Computed values

We ran r2SCAN ΔSCF on r2SCAN+rVV10 geometries on a surface Ni atom (bonded to H and 4 Si, and to Ge of the adsorbate; 0.3 Å above the adsorbate-free surface's top heavy atom) beside intact adsorbed GeH4 on clean NiSi(010) surface (indexed in Pnma with b as the shortest axis) (0.89 nm⁻² coverage) (remark: its lab check passed, but had no case like this; the thin slab distorts; the surface is metastable, as it has a lower form; partly dissociated, with a bond stretched by over 18%; at best metastable, as a reacted form is lower) and found that its nickel 2p3/2 core-electron binding energy shift (ΔCEBE) from the same level in the substrate is -0.22 eV, its initial-state part of BE(Ni 2p3/2) − BE(substrate Ni 2p3/2) is -0.26 eV and its ΔBE_final(Ni 2p3/2) vs. substrate peak is 0.04 eV. We ran DD-r2SCAN on a C-on-Si substitution paired with a Cu interstitial defect in α-quartz O$_2$Si (ground-state configuration in each charge state) (remark: the supercell may bias an open shell's anisotropy; not checked against measurements) and found that its gradient of formation energy against tensile biaxial strain, (001) plane, charge +2, p-type limit (E$_F$ at VBM) is 34 meV/%, its lowest slope of formation energy vs. tensile strain among defect orientations, uniaxial stress along [100], charge +2, Fermi level at the valence band maximum is -10 meV/% and its maximum strain derivative of the defect formation energy over orientations, uniaxial tension along [100], charge state +2, Fermi level at the VBM is 38 meV/%.